{"compound": "AgBrCl2Cu", "space_group": "P-1", "method": "r2SCAN+rVV10", "calculated Eg [eV]": 0.79}
{"compound": "Mo(S1−xTex)2 (x = 0.3665)", "space_group": "P63/mmc", "system": "chemically disordered alloy", "method": "DFT-HSE06", "calculated Eg [eV]": 1.37}
{"compound": "nickel(II) selenite (NiSeO3)", "space_group": "C2/m", "method": "r2SCAN+U+rVV10", "calculated Eg [eV]": 3.03}
{"compound": "V0.5Sn0.5O2", "space_group": "Pmma", "system": "random alloy", "method": "DFT-HSE06", "calculated Eg [eV]": 2.19}
{"compound": "LaCuxAl1−xO3 (x = 0.5)", "space_group": "R-3c", "system": "chemically disordered alloy", "method": "DFT-HSE06", "calculated Eg [eV]": 2.04}
{"compound": "Ruddlesden-Popper dicalcium manganate", "space_group": "I41/acd", "method": "r2SCAN+U", "calculated Eg [eV]": 1.62}
{"compound": "Zr0.762Mo0.238S2", "space_group": "P-3m1", "system": "random alloy", "method": "DFT-HSE06", "calculated Eg [eV]": 0.65}
{"compound": "PtTeSe4", "space_group": "C2/m", "method": "r2SCAN+rVV10", "calculated Eg [eV]": 0.00}
{"compound": "LaCuxGa1−xO3 (x = 0.875)", "space_group": "R-3c", "system": "chemically disordered alloy", "method": "DFT-HSE06", "calculated Eg [eV]": 1.68}
{"compound": "InSb1−xNx (x = 0.067)", "space_group": "F-43m", "system": "chemically disordered alloy", "method": "DFT-HSE06", "calculated Eg [eV]": 0.00}
{"compound": "Lu0.5In1.5Si2O7", "space_group": "C2/m", "system": "random alloy", "method": "DFT-HSE06", "calculated Eg [eV]": 5.01}
{"compound": "Sr2V0.25Mn0.75O4", "space_group": "I4/mmm", "system": "chemically disordered alloy", "method": "DFT-HSE06", "calculated Eg [eV]": 1.63}